DFT-r2SCAN gives the (11-20) surface of Zr6InC (R-3) (8.5 Å film) a nearest-neighbor distance averaged over all atoms of 2.331 Å, a slab thickness between the outermost nuclei of 7.484 Å and a shortest interatomic distance of 2.130 Å. DFT-r2SCAN gives the (101) face of intermetallic Sc2RuZn2 (I4/mmm, no. 139) (thickness t = 9.4 Å) a nearest-neighbor distance averaged over all atoms of 2.613 Å, a slab thickness between the outermost nuclei of 8.890 Å and a shortest interatomic distance of 2.490 Å. DFT-PBEsol gives the (110) face of intermetallic Ti2FeIr (P4/mmm, no. 123) (thickness t = 6.3 Å) a nearest-neighbor distance averaged over all atoms of 2.517 Å, a slab thickness between the outermost nuclei of 4.342 Å and a shortest interatomic distance of 2.376 Å. DFT-PBEsol predicts that the (101) face of GdFe2B2 (gadolinium iron boride) (I4/mmm, no. 139) (thickness t = 6.7 Å) has a nearest-neighbor distance averaged over all atoms of 2.078 Å, a slab thickness between the outermost nuclei of 5.099 Å and a shortest interatomic distance of 1.851 Å. DFT-r2SCAN predicts that the (10-10) face of intermetallic Ti2Sn (P6_3/mmc, no. 194) (thickness t = 12.2 Å) has a nearest-neighbor distance averaged over all atoms of 2.740 Å, a slab thickness between the outermost nuclei of 11.26 Å and a shortest interatomic distance of 2.695 Å. DFT-HSE06 predicts that the (010) face of Sn2Ge3Se4Te (Cm, no. 8) (thickness t = 8.2 Å) has a nearest-neighbor distance averaged over all atoms of 2.601 Å, a slab thickness between the outermost nuclei of 6.568 Å and a shortest interatomic distance of 2.399 Å. DFT-PBEsol gives the (010) face of Co2Hf3Ge4 (cobalt hafnium germanide) (C2/m, no. 12) (thickness t = 7.9 Å) a nearest-neighbor distance averaged over all atoms of 2.434 Å, a slab thickness between the outermost nuclei of 6.378 Å and a shortest interatomic distance of 2.248 Å. DFT-r2SCAN predicts that the (100) face of intermetallic Ti5In2Bi (I4/mmm, no. 139) (thickness t = 8.4 Å) has a nearest-neighbor distance averaged over all atoms of 2.869 Å, a slab thickness between the outermost nuclei of 6.812 Å and a shortest interatomic distance of 2.782 Å.